ordered Ba$_{1.75}$Sr$_{0.25}$La$_{4}$CuPtO$_{10}$ (C2/m)
functional: r²SCAN+U
shear modulus: 51 GPa
Young's modulus: 136 GPa

antiperovskite Ca3BiN (Pm-3m), (100) surface
functional: DFT (r2SCAN)
remark: may be polar
surface energy γ: 0.99 J m⁻²